Formula	Symmetry	Functional	Remark	Lowest optical phonon at the zone centre (negative if imaginary) [cm⁻¹]
PbPdPt2O6	Cmmm	MACE-MPA-0 (machine-learned potential)	-	63.78
Zr6SnBi2	P-62m, #189	HSE	-	70.48
PdGeS	Pca21, #29	PET-MAD-S 1.6 (machine-learned potential)	-	105.5
Li2PbSn	F-43m, #216	DFT-LDA	-	93.56
LaHgPb	P63mc	HSE	-	-28.60
Sr2GeF8	C2/m	PET-MAD-S 1.6 (machine-learned potential)	-	74.83
Zr3Ga5	Pmmm	SevenNet-l3i5 (machine-learned potential)	doubtful: it relaxed to a cell whose proportions differ from the given one's by over 8%	56.52
Li4Cu5	I4/mmm, #139	MACE-MPA-0 (machine-learned potential)	-	117.0